8-formula-unit SrHfO3 perovskite supercell with 1 Zn substituted for Sr, σ = 0, SG Pm, apc ≤ bpc ≤ cpc by DFT (PBEsol) (remark: not checked against measurements; includes local shifts around the defects) -> mean polar off-centring of hafnium along the a axis 0.022 Å, average polar shift of Hf in the b direction 0.000 Å, polar displacement parallel to c averaged over hafnium sites 0.050 Å, ionic contribution to the polarization based on formal charges 13.5 μC cm⁻²